DFT results

When the (010) surface of BiNbO4 (C2/c) (5.6 Å film) is calculated with PBEsol, the surface formation energy is 0.88 J/m2.